{"formula": "a Ge dangling bond (backed by two Ge and one O) near the interface of HfO2 on Ge(001)", "case": "0.4 Å into the Ge from interface 2, the lower (001) face of Ge against HfO2, total charge +1, reaction: Ge-H → bare Ge + H in a nearby bond", "xc": "HISS", "remark": "one path at one site in one model; a route with other bond changes is lower; more than one step, with one saddle converged; a carrier stays in the bands, so the reacting atoms have another charge; not checked against measurements", "forward energy barrier [eV]": 2.00, "reverse activation energy [eV]": 0.60}
{"formula": "an O vacancy near the interface of amorphous HfO2 on monolayer WS2", "case": "6.1 Å into the amorphous HfO2 from interface 1, total charge 0, reaction: the O vacancy + H2 → 2 H on its cations", "xc": "r2SCAN+rVV10", "remark": "one path at one site in one model; the H2 is bound to the site; not checked against measurements", "forward energy barrier [eV]": 0.07, "reverse activation energy [eV]": 1.57, "total-energy change from initial to final state [eV]": -1.49}
{"formula": "O vacancy near the interface of amorphous SiO2 on rutile SnO2(101)", "case": "1.9 Å into the rutile SnO2 from interface 1, total charge 0, reaction: the O vacancy + H2 → 2 H on its cations", "xc": "r2SCAN+rVV10", "remark": "one path at one site in one model; the H2 is bound to the site; not checked against measurements", "forward energy barrier [eV]": 0.13, "reverse activation energy [eV]": 1.49, "total-energy change from initial to final state [eV]": -1.37}
{"formula": "Si DB with three O nearest neighbours near the interface of SiO₂/4H-SiC, polar faces", "case": "4.6 Å into the amorphous SiO2 from interface 1, the Si face, (0001), of 4H-SiC against SiO2, total charge 0, reaction: Si• + H2S → Si-SH + H", "xc": "r2SCAN+rVV10", "remark": "one path at one site in one model; not checked against measurements", "forward energy barrier [eV]": 0.29, "reverse activation energy [eV]": 0.06, "total-energy change from initial to final state [eV]": 0.23}
{"formula": "non-defective Ga-O bond near the Al₂O₃-on-Al₀.₂₅Ga₀.₇₅N(0001) interface", "case": "0.1 Å into the amorphous Al2O3 from interface 1, the Ga face, (0001), of Al0.25Ga0.75N against Al2O3, total charge 0, reaction: Ga-O + H2 → Ga-H + H-O", "xc": "RPBE", "remark": "one path at one site in one model; not checked against measurements", "forward energy barrier [eV]": 1.15, "reverse activation energy [eV]": 0.50, "total-energy change from initial to final state [eV]": 0.64}
{"formula": "an O vacancy near the interface of SiO2 on Si(001)", "case": "0.1 Å into the Si from interface 1, total charge 0, reaction: Si-Si + HCl → Si-Cl + H-Si", "xc": "HSE", "remark": "one path at one site in one model; not checked against measurements", "forward energy barrier [eV]": 1.23, "reverse activation energy [eV]": 0.90, "total-energy change from initial to final state [eV]": 0.34}
{"formula": "silicon dangling bond back-bonded to three oxygen atoms near the interface of SiO₂ with Si₀.₇₅Ge₀.₂₅(110) coherently strained to Si", "case": "4.3 Å into the amorphous SiO2 from interface 2, total charge 0, reaction: Si-H → bare Si + H on a nearby anion", "xc": "HISS", "remark": "one path at one site in one model; the same calculation in HSE06 missed its lab check", "forward energy barrier [eV]": 4.10}
{"formula": "Si dangling bond (back-bonded to two Ge and one O) near the HfO₂/SiO₂/Si₀.₇₅Ge₀.₂₅(001) interface with Si₀.₇₅Ge₀.₂₅ strained to Si", "case": "0.4 Å into the Si0.75Ge0.25 from interface 4, the lower (001) face of Si0.75Ge0.25 against SiO2, total charge 0, reaction: Si• + HF → Si-F + H", "xc": "HISS", "remark": "one path at one site in one model; the molecule starts bonded to another atom; the released atom ends up bonded, not free; an end point may not be fully relaxed; more than one step, with one saddle converged; the path dips below its start; not checked against measurements", "forward energy barrier [eV]": 1.63}
{"formula": "oxygen vacancy (V_O) close to the interface between amorphous ZrO₂ and amorphous Al₂O₃", "case": "5.2 Å into the amorphous Al2O3 from interface 1, total charge 0, reaction: the O vacancy + H2 → 2 H on its cations", "xc": "HSE", "remark": "one path at one site in one model; not checked against measurements", "forward energy barrier [eV]": 0.55, "reverse activation energy [eV]": 2.10, "total-energy change from initial to final state [eV]": -1.55}
{"formula": "normal As–As bond in the vicinity of the GaAs(001)/Al₂O₃ interface (GaAs with As termination)", "case": "1.0 Å into the GaAs from interface 1, the upper As-terminated (001) face of GaAs against Al2O3, total charge 0, reaction: As-As + NH3 → As-NH2 + H-As", "xc": "r2SCAN+rVV10", "remark": "one path at one site in one model; not checked against measurements", "forward energy barrier [eV]": 1.94}
{"formula": "a Ge dangling bond (backed by two Si and one Ge) near the interface of SiO2 on relaxed Si0.5Ge0.5(001)", "case": "0.9 Å into the Si0.5Ge0.5 from interface 1, total charge 0, reaction: Ge-H + HF → Ge-F + H2", "xc": "r2SCAN+rVV10", "remark": "one path at one site in one model; not checked against measurements", "forward energy barrier [eV]": 1.79, "reverse activation energy [eV]": 0.91, "total-energy change from initial to final state [eV]": 0.88}
{"formula": "Si₂Ge≡Ge• centre near the SiO₂/relaxed Si₀.₂₅Ge₀.₇₅(001) interface", "case": "0.9 Å into the Si0.25Ge0.75 from interface 1, total charge 0, reaction: Ge-H + HF → Ge-F + H2", "xc": "r²SCAN", "remark": "one path at one site in one model; an end point may not be fully relaxed; not checked against measurements", "forward energy barrier [eV]": 1.75, "reverse activation energy [eV]": 0.92, "total-energy change from initial to final state [eV]": 0.83}